First-principles data

a silicon dangling bond back-bonded to three silicon atoms near the interface of SiO₂ with Si(001) (model #3) (0.8 Å into the Si from interface 2, total charge -1, reaction: Si-H + H in a bond of the channel → bare Si + H2) was studied in DFT (r2SCAN) (remark: one path at one site in one model; the bonds that change differ from those named; the products have a lower arrangement; the same calculation in HSE06 missed its lab check), where its energy of the final state relative to the neutral dangling bond alone, H2 in the gas and an electron at the conduction edge of Si equals 0.58 eV.